{"compound": "ZnCd3Sn4As6Sb2", "space_group": "No. 1", "method": "GGA-PBEsol", "energy of mixing from Cd2Sn2As3Sb and Zn2Sn2As3Sb in the C2 structure [meV/atom]": 5.109}